First-principles data

formula  symmetry  system  theory  remark  result
orthorhombic ordered In0.75Ga0.25Te  Pmmm  -0.8% uniaxial strain parallel to [010]  r²SCAN  -  a-axis length 4.371 Å; lattice parameter b 6.093 Å; c-axis lattice parameter 8.724 Å; theoretical density 6.607 g/cc; avg. NN distance rNN 3.047 Å; shortest Te nearest-neighbour distance 3.047 Å
cubic Ni3Si  Fm-3m  keeping the Fe3Si lattice  PBEsol+DMFT  -  largest lasting magnetic moment of any d shell in the paramagnetic regime 0.140 μB; max. instantaneous d moment 1.006 μB; quasiparticle mass enhancement 1.488
trigonal ordered Zn0.875Hg0.125Se0.875Te0.125  P3m1  -  r²SCAN  -  calculated Eg (direct) 0.644 eV
BaCoF6  R-3m  -  PET-OMat-S (machine-learned potential)  -  GH 17.46 GPa; isotropic Young's modulus in the Voigt–Reuss–Hill (VRH) scheme 46.54 GPa; c11 66.61 GPa; c12 37.06 GPa; c13 26.62 GPa; c33 109.1 GPa
Ni3Fe3Cu2  Cmmm  -  r²SCAN  -  V/N 11.3 Å3/atom
tetragonal AgBr7Cs2  I4/mmm  keeping the Rb2AgBr7 lattice  HSE06  -  CBM effective mass 0.33 m_e
Pt5Ru  Cmmm  -  r²SCAN  -  V/N 15.0 Å3/atom
CoFe2Si  Fm-3m  -  PET-OMat-S (machine-learned potential)  -  formation energy from the elements -0.23 eV atom⁻¹
tetragonal Ag2Al4CoTa  P4/mmm  -  PBEsol  -  V/N 15.2 Å3/atom
LaCdPS  R-3m  +1.8% shear strain between [0001] and [1-100]  PBEsol  -  directionally averaged hole effective mass (harmonic mean) 0.603 m_e; E_strained − E_unstrained 0.756 meV per atom; τ 0.564 GPa
cubic NaNbO6SrTi  F-43m  -  r²SCAN  -  calculated bandgap energy 2.15 eV
tetragonal Ge3Hg4Sr  P4/mmm  -  HSE06  -  frequency of the lowest Γ-point optical mode (negative values denote imaginary frequencies) 21.81 cm^-1
cubic FeGaRhZr  F-43m  -  WC  -  average DOS within approximately ±0.2 eV of the Fermi level 0.163 states/eV per atom; Fermi-surface average of vF 2.801 10⁵ m/s
orthorhombic Sc2Si4Y  Immm  -  rev-vdW-DF2  doubtful: it includes the strain energy of another functional's geometry  formation energy from the elements -0.76 eV atom⁻¹
tetragonal ordered ZnS0.75Se0.25  P-4m2  -  PBEsol  -  c33 101.7 GPa; c44 45.08 GPa; νH 0.310; polycrystalline longitudinal elastic wave velocity vl 5.112 km s⁻¹; polycrystalline shear wave velocity 2.683 km s⁻¹; ΘD (elastic) 329.0 K
Zr3AlN  Cmcm  +2% uniaxial strain along [010]  r2SCAN+rVV10  -  V/N 17.6 Å3/atom